DFT results

monoclinic YGa2BO6 in #15, n-type conduction; HSE06 + spin-orbit coupling; Seebeck coefficient at 300 K (doping 1e+18 per cm³) -395 μV/K; Seebeck coefficient at 300 K (doping 1e+19 per cm³) -206 μV/K; Seebeck coefficient at 300 K (doping 1e+20 per cm³) -65 μV/K
Sr3Al3NbSi2O14 in P321, holes; r²SCAN + spin-orbit coupling; Seebeck coefficient at 300 K (doping 1e+18 per cm³) 752 μV/K; Seebeck coefficient at 300 K (doping 1e+19 per cm³) 553 μV/K; Seebeck coefficient at 300 K (doping 1e+20 per cm³) 354 μV/K; Seebeck coefficient at 300 K (doping 1e+21 per cm³) 151 μV/K